gaseous Bi(SiH3)3⁻, doublet, anion of: tris(silyl)bismuth / ωB97X-D3(BJ) / shortest center-to-ligand Bi-Si distance 2.573 Å / max. central atom-ligand distance d(Bi-Si) 2.762 Å / minimum bond angle θ(Si–Bi–Si) 84 degrees / largest angle subtended at Bi by two Si atoms 127 degrees